First-principles data

compound	symmetry	case	theory	remark	density of states N(E) averaged over approximately E_F ± 0.4 eV [states/eV per atom]
Pd3Te8	#148	uniaxially strained by +2.4% along [0001], zero transverse strain	mTASK	-	0.478
Pb5SnS5Te	#156	-	DFT-LDA	-	0.095
MgIrAgIn	P-43m	-	MS-PBEl	-	0.357
AlGa5N5As	#156	under an applied pressure of 6 GPa	MS-PBEl	doubtful: the k-mesh, or the interpolation on it, may be too coarse	0.098
NiIn	#65	under an applied pressure of 9 GPa	HSE06 hybrid DFT	-	0.289
Ir3Cd7	#229	-	optB88-vdW	-	0.486
Co6TiSi4	#187	-	BEEF-vdW	-	0.761
C6H14AgN4O12	#2	(001) biaxial strain, ε_∥ = +2%, ε_⊥ = 0	r2SCAN meta-GGA	doubtful: the average over energy may be far from the value at the Fermi level itself, and can even change the other way	0.086